First-principles data

At the evGW0@r2SCAN level, SnPt2S3Se3 (P3m1) shows a calculated Eg^dir of 1.719 eV.
At the DFT-PBEsol level, Ba2HfSnS6 (Pmn21) shows a calculated Eg^dir of 1.113 eV.